DFT results

isolated neutral Ti–La diatomic system, lowest electronic state found, relative to the separate atoms by scalar-relativistic MP2 (remark: not checked against measurements; less sure, as one determinant describes the pair poorly) -> interaction energy at a separation of 1.8 Å 2.107 eV, interaction energy at a separation of 2 Å -0.621 eV, interaction energy at a separation of 2.2 Å -1.002 eV